Calculated properties

Calculations on TiN in Fm-3m (in uniaxial strain normal to (110), lateral lattice held) with r2SCAN meta-GGA (remark: run without spin, though a magnetic state lies lower at the highest stress; past the first instability in r2SCAN) yield an interatomic distance of the most elongated Ti-N neighbor pair at 27% strain in tension of 2.418 Å, an interatomic distance of the most elongated Ti-N neighbor pair at 30% strain in tension of 2.454 Å, an interatomic distance of the most elongated Ti-N neighbor pair at 33% strain in tension of 2.489 Å, an interatomic distance of the most elongated Ti-N neighbor pair at 36% strain in tension of 2.525 Å and an interatomic distance of the most elongated Ti-N neighbor pair at 39% strain in tension of 2.562 Å.